DFT-HSE06 run on orthorhombic indium titanate (Cmcm), Ti_i^{0}, 32-atom supercell finished: theoretical largest Eg near the Fermi energy = 2.021 eV, theoretical energy separation between the highest filled and lowest empty states = 1.182 eV
GW (G0W0@r2SCAN) run on orthorhombic beryllium silicon nitride, Co_Be, on 1 of 8 sublattice sites finished: theoretical largest Eg near the Fermi energy = 3.662 eV, theoretical energy separation between the highest filled and lowest empty states = 3.662 eV
DFT-r2SCAN run on tetragonal ordered Sr0.5Ca0.5Bi3 (P4/mmm), Ba_Sr, on 1 of 4 sublattice sites (remark: doubtful) finished: density of states within about 0.4 eV of the Fermi energy = 0.534 states/eV per atom
DFT-r2SCAN run on cubic Co2FeAl (Fm-3m), Sn_Fe, on 1 of 8 sublattice sites finished: lattice parameter a = 5.699 Å, average of the 8 shortest interatomic distances from the doping site = 2.533 Å, ΔV_atom/V_atom = 2.137 %